Simulation summary

[r2SCAN] cubic ordered Sn0.5Ge0.5 [F-43m], neutral missing Sn atom, supercell size: 32 atoms: density of states within about 0.4 eV of the Fermi level = 0.286 states/eV per atom
[RPBE] hexagonal Pd2Si: density of states within about 0.4 eV of the Fermi level = 0.215 states/eV per atom
[r2SCAN] MnP-type NiGe: density of states within about 0.4 eV of the Fermi level = 0.313 states/eV per atom
[LDA] cubic LiPtAl2 intermetallic [Fm-3m], neutral missing Al atom, supercell size: 32 atoms: density of states within about 0.4 eV of the Fermi level = 0.281 states/eV per atom